Computed values

wurtzite CdS / GGA-PBEsol / reciprocal of the direction-averaged inverse hole effective mass: 0.325 m0 [experiment: hole mass 0.8 m_e (density-of-states)]
VS₂H (R3m), under uniaxial strain of +3% in the [1-100] direction / r2SCAN+D3(BJ) / reciprocal of the direction-averaged inverse hole effective mass: 1.908 m0 / strain-induced change in total energy: 7.011 meV/atom / tension-positive uniaxial stress: 5.581 GPa
C₃₂H₃₀O₈S₂ (P-1) / rev-vdW-DF2 / reciprocal of the direction-averaged inverse hole effective mass: 5.301 m0
N (P6₃/mmc) / r2SCAN+D3(BJ) (remark: doubtful) / reciprocal of the direction-averaged inverse hole effective mass: 3.133 m0
ordered GeSe₀.₅Te₀.₅, 2D form / GLLB-SC / reciprocal of the direction-averaged inverse hole effective mass: 0.129 m0
FeN₃O₃Br (P6₃mc) / HSE06+D3 (remark: doubtful) / reciprocal of the direction-averaged inverse hole effective mass: 4.818 m0
ordered SrZr₀.₅Ti₀.₅O₃ (P2₁/c), constrained to the Sr₂ZrSnO₆ lattice / r²SCAN (remark: doubtful) / reciprocal of the direction-averaged inverse hole effective mass: 2.288 m0
Sn₄H₈N₂S₂ (C2/c), ε_biax = -2% in the (001) plane / rVV10 / reciprocal of the direction-averaged inverse hole effective mass: 1.879 m0 / strain-induced change in total energy: 1.260 meV/atom / mean biaxial stress (tension positive): -0.653 GPa